Relaxed structures from a DFT study of Al(C2H5)3 adsorbed on Al-terminated Al3Ti(110) precovered with 10.0 Cl per nm²

They can include metastable forms and reference structures, such as a clean host or a free molecule. Learned potentials proposed many of the starting structures, and made any amorphous part.

A slab (Al67C6Cl14H15Ti18), relaxed in rev-vdW-DF2 with the first 48 atoms held:
120
Lattice="10.842 0 0 -2.7105 12.9145 0 0 0 27.5" pbc="T T F"
Al 1.355 2.152 6
Al 4.066 2.152 6
Al 6.776 2.152 6
Al 9.487 2.152 6
Al -1.355 6.457 6
Al 1.355 6.457 6
Al 4.066 6.457 6
Al 6.776 6.457 6
Al -1.355 10.762 6
Al 1.355 10.762 6
Al 4.066 10.762 6
Al 6.776 10.762 6
Al 0 0 7.355
Ti 2.711 0 7.355
Al 5.421 0 7.355
Ti 8.132 0 7.355
Ti 0 4.305 7.355
Al 2.71 4.305 7.355
Ti 5.421 4.305 7.355
Al 8.132 4.305 7.355
Al 0 8.61 7.355
Ti 2.711 8.61 7.355
Al 5.421 8.61 7.355
Ti 8.131 8.61 7.355
Al 1.355 2.152 8.71
Al 4.066 2.152 8.71
Al 6.776 2.152 8.71
Al 9.487 2.152 8.71
Al -1.355 6.457 8.71
Al 1.355 6.457 8.71
Al 4.066 6.457 8.71
Al 6.776 6.457 8.71
Al -1.355 10.762 8.71
Al 1.355 10.762 8.71
Al 4.066 10.762 8.71
Al 6.776 10.762 8.71
Ti 0 0 10.066
Al 2.711 0 10.066
Ti 5.421 0 10.066
Al 8.132 0 10.066
Al 0 4.305 10.066
Ti 2.71 4.305 10.066
Al 5.421 4.305 10.066
Ti 8.132 4.305 10.066
Ti 0 8.61 10.066
Al 2.711 8.61 10.066
Ti 5.421 8.61 10.066
Al 8.131 8.61 10.066
Al 4.083 2.175 11.409
Al 6.76 2.172 11.411
Al 4.073 6.432 11.421
Al -1.36 6.483 11.425
Al 1.353 6.46 11.399
Al 6.777 6.457 11.444
Al -1.372 10.737 11.406
Al 6.792 10.74 11.408
Al 1.377 2.157 11.491
Al 9.475 2.152 11.486
Al 1.335 10.752 11.492
Al 4.081 10.759 11.487
Al 5.42 0.078 12.787
Ti 0.004 4.337 12.761
Ti 5.42 4.318 12.806
Al 8.136 4.338 12.779
Al 2.708 4.385 12.798
Al 0.004 8.522 12.779
Ti 2.712 8.566 12.765
Al 5.419 8.56 12.774
Ti 8.132 8.595 12.803
Al 8.132 12.823 12.786
Ti 0.001 12.905 12.772
Ti 5.421 12.912 12.778
Al 3.686 2.192 14.036
Al 7.122 2.179 14.05
Al -0.979 10.692 14.035
Al 6.428 10.72 14.046
Al 1.369 6.441 14.222
Al 9.5 6.34 14.251
Al 6.778 6.443 14.267
Al 4.055 6.544 14.254
Cl 0 2.956 14.789
Cl 2.717 9.948 14.785
Al 1.514 0.887 14.917
Al 9.332 0.938 14.916
Al 1.197 11.984 14.916
Al 4.232 11.988 14.922
Cl 5.408 3.252 15.245
Cl 8.137 9.621 15.252
Cl 0.005 7.311 15.939
Cl 8.115 5.564 16.003
Cl 5.444 7.389 15.967
Cl 2.766 5.524 16.054
Cl 2.708 2.075 16.403
Cl 8.124 2.114 16.411
Cl 0.003 10.79 16.408
Cl 5.43 10.806 16.416
Cl -0.009 0.118 16.488
Cl 2.712 12.779 16.487
H 2.522 8.599 17.234
H 0.249 4.334 17.289
H 5.606 4.846 17.662
C 2.577 8.762 18.323
C 0.197 4.256 18.387
H 2.977 9.78 18.473
H 3.687 3.413 18.631
H 9.976 4.117 18.647
H 0.724 3.326 18.662
C 5.511 4.603 18.732
H 4.47 7.739 18.666
H 1.539 8.764 18.692
Al 2.762 5.816 18.833
H 0.256 6.394 18.775
H 6.174 3.742 18.927
C 3.422 7.679 19.007
C 4.05 4.332 19.123
C 0.817 5.487 19.064
H 5.927 5.462 19.282
H 3.469 7.883 20.096
H 3.997 4.104 20.207
H 0.677 5.407 20.161

A slab (Al67C6Cl14H15Ti18), relaxed in rev-vdW-DF2 with the first 48 atoms held:
120
Lattice="10.842 0 0 -2.7105 12.9145 0 0 0 27.5" pbc="T T F"
Al 1.355 2.152 6
Al 4.066 2.152 6
Al 6.776 2.152 6
Al 9.487 2.152 6
Al -1.355 6.457 6
Al 1.355 6.457 6
Al 4.066 6.457 6
Al 6.776 6.457 6
Al -1.355 10.762 6
Al 1.355 10.762 6
Al 4.066 10.762 6
Al 6.776 10.762 6
Al 0 0 7.355
Ti 2.711 0 7.355
Al 5.421 0 7.355
Ti 8.132 0 7.355
Ti 0 4.305 7.355
Al 2.71 4.305 7.355
Ti 5.421 4.305 7.355
Al 8.132 4.305 7.355
Al 0 8.61 7.355
Ti 2.711 8.61 7.355
Al 5.421 8.61 7.355
Ti 8.131 8.61 7.355
Al 1.355 2.152 8.71
Al 4.066 2.152 8.71
Al 6.776 2.152 8.71
Al 9.487 2.152 8.71
Al -1.355 6.457 8.71
Al 1.355 6.457 8.71
Al 4.066 6.457 8.71
Al 6.776 6.457 8.71
Al -1.355 10.762 8.71
Al 1.355 10.762 8.71
Al 4.066 10.762 8.71
Al 6.776 10.762 8.71
Ti 0 0 10.066
Al 2.711 0 10.066
Ti 5.421 0 10.066
Al 8.132 0 10.066
Al 0 4.305 10.066
Ti 2.71 4.305 10.066
Al 5.421 4.305 10.066
Ti 8.132 4.305 10.066
Ti 0 8.61 10.066
Al 2.711 8.61 10.066
Ti 5.421 8.61 10.066
Al 8.131 8.61 10.066
Al 4.084 2.174 11.41
Al 6.761 2.171 11.411
Al 4.072 6.432 11.425
Al -1.359 6.483 11.424
Al 1.352 6.461 11.391
Al 6.778 6.457 11.444
Al -1.372 10.739 11.408
Al 6.793 10.742 11.408
Al 1.377 2.158 11.491
Al 9.476 2.152 11.485
Al 1.335 10.753 11.492
Al 4.081 10.76 11.487
Ti 8.134 0 12.781
Al 5.421 0.075 12.789
Ti 0.005 4.334 12.764
Ti 5.423 4.318 12.806
Al 8.137 4.338 12.778
Al 2.708 4.382 12.795
Al 0.003 8.527 12.777
Ti 2.711 8.569 12.768
Al 5.419 8.563 12.773
Ti 8.132 8.596 12.802
Al 8.133 12.83 12.789
Ti 0.002 12.905 12.776
Al 3.687 2.193 14.038
Al 7.122 2.179 14.049
Al -0.985 10.693 14.039
Al 6.425 10.725 14.043
Al 9.494 6.345 14.244
Al 1.371 6.454 14.192
Al 6.776 6.447 14.269
Al 4.059 6.542 14.263
Cl -0.002 2.978 14.807
Cl 2.724 9.941 14.798
Al 1.519 0.884 14.922
Al 9.339 0.948 14.919
Al 1.202 11.973 14.915
Al 4.237 11.998 14.935
Cl 5.414 3.249 15.245
Cl 8.126 9.627 15.254
Cl 0.017 7.27 15.931
Cl 2.825 5.494 16.033
Cl 8.106 5.563 16.001
Cl 5.451 7.424 15.961
Cl 2.7 2.089 16.405
Cl 8.128 2.108 16.419
Cl 0.004 10.768 16.401
Cl 5.423 10.828 16.44
Cl -0.003 0.118 16.491
Cl 2.699 12.784 16.489
H 2.489 8.358 17.226
H 0.488 4.514 17.516
H 5.7 4.908 17.662
H 4.775 2.589 18.247
C 2.414 8.415 18.324
C 0.494 4.697 18.603
C 5.236 4.701 18.644
H 1.385 8.12 18.587
H 2.524 9.481 18.595
Al 3.437 5.556 18.701
H 0.173 5.74 18.751
H 4.474 7.884 18.761
H 6.377 2.837 18.966
C 5.335 3.204 18.97
H -0.29 4.053 19.039
C 3.458 7.52 19.003
H 2.155 3.37 19.058
C 1.879 4.429 19.212
H 5.858 5.278 19.357
H 4.917 2.974 19.962
H 3.374 7.636 20.103
H 1.816 4.545 20.314

A slab (Al67C6Cl14H15Ti18), relaxed in rev-vdW-DF2 with the first 48 atoms held:
120
Lattice="10.842 0 0 -2.7105 12.9145 0 0 0 27.5" pbc="T T F"
Al 1.355 2.152 6
Al 4.066 2.152 6
Al 6.776 2.152 6
Al 9.487 2.152 6
Al -1.355 6.457 6
Al 1.355 6.457 6
Al 4.066 6.457 6
Al 6.776 6.457 6
Al -1.355 10.762 6
Al 1.355 10.762 6
Al 4.066 10.762 6
Al 6.776 10.762 6
Al 0 0 7.355
Ti 2.711 0 7.355
Al 5.421 0 7.355
Ti 8.132 0 7.355
Ti 0 4.305 7.355
Al 2.71 4.305 7.355
Ti 5.421 4.305 7.355
Al 8.132 4.305 7.355
Al 0 8.61 7.355
Ti 2.711 8.61 7.355
Al 5.421 8.61 7.355
Ti 8.131 8.61 7.355
Al 1.355 2.152 8.71
Al 4.066 2.152 8.71
Al 6.776 2.152 8.71
Al 9.487 2.152 8.71
Al -1.355 6.457 8.71
Al 1.355 6.457 8.71
Al 4.066 6.457 8.71
Al 6.776 6.457 8.71
Al -1.355 10.762 8.71
Al 1.355 10.762 8.71
Al 4.066 10.762 8.71
Al 6.776 10.762 8.71
Ti 0 0 10.066
Al 2.711 0 10.066
Ti 5.421 0 10.066
Al 8.132 0 10.066
Al 0 4.305 10.066
Ti 2.71 4.305 10.066
Al 5.421 4.305 10.066
Ti 8.132 4.305 10.066
Ti 0 8.61 10.066
Al 2.711 8.61 10.066
Ti 5.421 8.61 10.066
Al 8.131 8.61 10.066
Al 4.084 2.172 11.41
Al 6.758 2.17 11.413
Al 4.069 6.431 11.423
Al -1.357 6.485 11.419
Al 1.356 6.458 11.405
Al 6.774 6.458 11.437
Al -1.372 10.738 11.409
Al 6.793 10.739 11.406
Al 9.471 2.15 11.486
Al 1.374 2.157 11.491
Al 1.334 10.753 11.488
Al 4.079 10.757 11.482
Al 5.418 0.064 12.792
Ti -0.005 4.336 12.761
Ti 5.422 4.316 12.805
Al 8.132 4.342 12.79
Al 2.704 4.367 12.784
Al 0.005 8.523 12.779
Ti 2.71 8.582 12.77
Al 5.418 8.559 12.769
Ti 8.131 8.586 12.806
Al 8.135 12.826 12.787
Ti 0 12.911 12.781
Ti 5.418 12.899 12.778
Al 3.696 2.201 14.04
Al 7.127 2.163 14.049
Al -0.971 10.695 14.037
Al 6.429 10.716 14.037
Al 9.479 6.338 14.246
Al 1.347 6.434 14.222
Al 4.057 6.529 14.238
Al 6.783 6.438 14.264
Cl -0.011 2.954 14.79
Cl 2.723 9.906 14.822
Al 1.508 0.934 14.919
Al 9.324 0.888 14.923
Al 4.215 11.948 14.921
Al 1.181 12.019 14.936
Cl 5.42 3.252 15.248
Cl 8.132 9.643 15.244
Cl -0.052 7.316 15.935
Cl 5.446 7.391 15.948
Cl 2.726 5.622 15.968
Cl 8.086 5.487 16.078
Cl 2.701 2.133 16.41
Cl 8.119 2.065 16.41
Cl 0.01 10.792 16.414
Cl 5.429 10.819 16.44
Cl 0.009 0.116 16.491
Cl 2.709 12.784 16.492
H -0.223 4.334 17.309
H 5.309 4.916 17.656
H -1.721 8.78 17.857
H 6.708 7.951 18.319
C -0.173 4.256 18.407
H 10.109 3.348 18.685
H 7.201 3.512 18.686
H 0.886 4.079 18.665
C 5.39 4.727 18.738
H -0.155 6.398 18.785
C 8.617 8.868 18.832
Al 8.163 5.9 18.866
H 8.204 9.89 18.894
H 4.708 3.89 18.971
C 7.547 7.781 19.016
C -0.744 5.512 19.081
C 6.842 4.445 19.155
H 4.987 5.621 19.239
H -1.433 8.792 19.595
H 7.088 7.88 20.02
H 6.876 4.237 20.244
H -0.597 5.433 20.178

A slab (Al67C6Cl14H15Ti18), relaxed in rev-vdW-DF2 with the first 48 atoms held:
120
Lattice="10.842 0 0 -2.7105 12.9145 0 0 0 27.5" pbc="T T F"
Al 1.355 2.152 6
Al 4.066 2.152 6
Al 6.776 2.152 6
Al 9.487 2.152 6
Al -1.355 6.457 6
Al 1.355 6.457 6
Al 4.066 6.457 6
Al 6.776 6.457 6
Al -1.355 10.762 6
Al 1.355 10.762 6
Al 4.066 10.762 6
Al 6.776 10.762 6
Al 0 0 7.355
Ti 2.711 0 7.355
Al 5.421 0 7.355
Ti 8.132 0 7.355
Ti 0 4.305 7.355
Al 2.71 4.305 7.355
Ti 5.421 4.305 7.355
Al 8.132 4.305 7.355
Al 0 8.61 7.355
Ti 2.711 8.61 7.355
Al 5.421 8.61 7.355
Ti 8.131 8.61 7.355
Al 1.355 2.152 8.71
Al 4.066 2.152 8.71
Al 6.776 2.152 8.71
Al 9.487 2.152 8.71
Al -1.355 6.457 8.71
Al 1.355 6.457 8.71
Al 4.066 6.457 8.71
Al 6.776 6.457 8.71
Al -1.355 10.762 8.71
Al 1.355 10.762 8.71
Al 4.066 10.762 8.71
Al 6.776 10.762 8.71
Ti 0 0 10.066
Al 2.711 0 10.066
Ti 5.421 0 10.066
Al 8.132 0 10.066
Al 0 4.305 10.066
Ti 2.71 4.305 10.066
Al 5.421 4.305 10.066
Ti 8.132 4.305 10.066
Ti 0 8.61 10.066
Al 2.711 8.61 10.066
Ti 5.421 8.61 10.066
Al 8.131 8.61 10.066
Al 4.084 2.172 11.41
Al 6.759 2.17 11.413
Al 4.07 6.431 11.424
Al -1.357 6.485 11.419
Al 1.356 6.458 11.405
Al 6.774 6.458 11.437
Al -1.372 10.738 11.409
Al 6.793 10.739 11.406
Al 9.472 2.15 11.486
Al 1.375 2.157 11.491
Al 1.334 10.753 11.488
Al 4.079 10.757 11.482
Al 5.419 0.064 12.792
Ti -0.004 4.336 12.761
Ti 5.422 4.316 12.805
Al 8.132 4.342 12.79
Al 2.705 4.367 12.784
Al 0.005 8.524 12.779
Ti 2.711 8.582 12.77
Al 5.419 8.559 12.769
Ti 8.132 8.586 12.806
Al 8.135 12.826 12.787
Ti 0.001 12.912 12.781
Ti 5.418 12.899 12.778
Al 3.697 2.201 14.04
Al 7.128 2.163 14.049
Al -0.97 10.695 14.037
Al 6.431 10.716 14.038
Al 9.48 6.338 14.246
Al 1.348 6.434 14.222
Al 4.059 6.529 14.238
Al 6.784 6.438 14.263
Cl -0.01 2.952 14.79
Cl 2.724 9.906 14.821
Al 1.509 0.934 14.919
Al 9.325 0.889 14.924
Al 4.216 11.947 14.92
Al 1.182 12.02 14.936
Cl 5.421 3.252 15.248
Cl 8.134 9.642 15.245
Cl -0.05 7.319 15.933
Cl 5.45 7.389 15.949
Cl 2.728 5.623 15.968
Cl 8.092 5.485 16.077
Cl 2.702 2.132 16.41
Cl 8.12 2.065 16.411
Cl 0.012 10.795 16.414
Cl 5.431 10.817 16.439
Cl 0.01 0.116 16.491
Cl 2.711 12.784 16.492
H -0.204 4.338 17.301
H 5.33 4.909 17.654
H -1.684 8.784 17.86
H 6.74 7.959 18.294
C -0.154 4.259 18.399
H 10.126 3.351 18.676
H 7.22 3.516 18.699
H 0.904 4.08 18.657
C 5.41 4.731 18.738
H -0.133 6.4 18.78
C 8.643 8.873 18.829
Al 8.184 5.905 18.858
H 8.232 9.896 18.884
H 4.728 3.897 18.979
C 7.57 7.788 19.002
C -0.724 5.515 19.074
C 6.862 4.454 19.159
H 5.007 5.631 19.229
H -1.416 8.797 19.601
H 7.098 7.889 19.999
H 6.894 4.256 20.25
H -0.579 5.434 20.171

A slab (Al67C6Cl14H15Ti18), relaxed in rev-vdW-DF2 with the first 48 atoms held:
120
Lattice="10.842 0 0 -2.7105 12.9145 0 0 0 27.5" pbc="T T F"
Al 1.355 2.152 6
Al 4.066 2.152 6
Al 6.776 2.152 6
Al 9.487 2.152 6
Al -1.355 6.457 6
Al 1.355 6.457 6
Al 4.066 6.457 6
Al 6.776 6.457 6
Al -1.355 10.762 6
Al 1.355 10.762 6
Al 4.066 10.762 6
Al 6.776 10.762 6
Al 0 0 7.355
Ti 2.711 0 7.355
Al 5.421 0 7.355
Ti 8.132 0 7.355
Ti 0 4.305 7.355
Al 2.71 4.305 7.355
Ti 5.421 4.305 7.355
Al 8.132 4.305 7.355
Al 0 8.61 7.355
Ti 2.711 8.61 7.355
Al 5.421 8.61 7.355
Ti 8.131 8.61 7.355
Al 1.355 2.152 8.71
Al 4.066 2.152 8.71
Al 6.776 2.152 8.71
Al 9.487 2.152 8.71
Al -1.355 6.457 8.71
Al 1.355 6.457 8.71
Al 4.066 6.457 8.71
Al 6.776 6.457 8.71
Al -1.355 10.762 8.71
Al 1.355 10.762 8.71
Al 4.066 10.762 8.71
Al 6.776 10.762 8.71
Ti 0 0 10.066
Al 2.711 0 10.066
Ti 5.421 0 10.066
Al 8.132 0 10.066
Al 0 4.305 10.066
Ti 2.71 4.305 10.066
Al 5.421 4.305 10.066
Ti 8.132 4.305 10.066
Ti 0 8.61 10.066
Al 2.711 8.61 10.066
Ti 5.421 8.61 10.066
Al 8.131 8.61 10.066
Al 4.084 2.172 11.41
Al 6.758 2.17 11.413
Al 4.07 6.431 11.423
Al -1.357 6.485 11.42
Al 1.356 6.458 11.405
Al 6.774 6.458 11.437
Al -1.372 10.738 11.408
Al 6.793 10.739 11.406
Al 9.472 2.15 11.486
Al 1.375 2.157 11.491
Al 1.334 10.753 11.488
Al 4.079 10.757 11.482
Al 5.418 0.064 12.792
Ti -0.004 4.335 12.761
Ti 5.422 4.316 12.805
Al 8.132 4.342 12.789
Al 2.705 4.367 12.784
Al 0.005 8.524 12.779
Ti 2.711 8.582 12.769
Al 5.419 8.559 12.769
Ti 8.132 8.586 12.806
Al 8.135 12.826 12.787
Ti 0.001 12.911 12.781
Ti 5.418 12.899 12.778
Al 3.697 2.201 14.041
Al 7.128 2.163 14.049
Al -0.97 10.695 14.036
Al 6.431 10.716 14.038
Al 9.48 6.337 14.246
Al 1.348 6.433 14.221
Al 4.058 6.529 14.237
Al 6.784 6.438 14.262
Cl -0.011 2.953 14.79
Cl 2.724 9.907 14.821
Al 1.508 0.934 14.919
Al 9.324 0.889 14.925
Al 4.216 11.948 14.921
Al 1.182 12.019 14.935
Cl 5.422 3.252 15.247
Cl 8.134 9.642 15.246
Cl -0.05 7.321 15.932
Cl 5.449 7.389 15.947
Cl 2.727 5.624 15.968
Cl 8.092 5.485 16.076
Cl 2.703 2.134 16.408
Cl 8.12 2.064 16.413
Cl 0.012 10.796 16.415
Cl 5.43 10.818 16.44
Cl 0.01 0.116 16.491
Cl 2.711 12.785 16.492
H -0.204 4.355 17.302
H 5.341 4.912 17.65
H -1.663 8.793 17.872
H 6.753 7.974 18.273
C -0.151 4.276 18.4
H 10.131 3.368 18.678
H 7.231 3.529 18.709
H 0.908 4.098 18.656
C 5.417 4.739 18.735
H -0.13 6.417 18.782
C 8.65 8.886 18.834
Al 8.187 5.92 18.861
H 8.24 9.91 18.88
H 4.736 3.904 18.977
C 7.572 7.803 18.993
C -0.72 5.532 19.077
C 6.868 4.467 19.164
H 5.01 5.64 19.221
H -1.421 8.81 19.617
H 7.086 7.907 19.984
H -0.574 5.45 20.174
H 6.896 4.274 20.255
